DFT results

Q: What does RPBE on rescaled PBEsol geometries give for the Mn solute atom at the (111) surface of iridium (Ir) (Fm-3m, no. 225) (Mn substituting for a surface-layer Ir atom at the foot of the close-packed B-type step (triangular microfacet) on unreconstructed vicinal (332), terrace width 12.5 Å, one Mn per 8.1 Å of step)?
A: The magnetic moment of Mn is 3.1 μB.

Q: What does optB86b-vdW on r²SCAN geometries give for Mn on C's site in Ti3SiC2 (P63/mmc)?
A: The magnetic moment of Mn is 0 μB.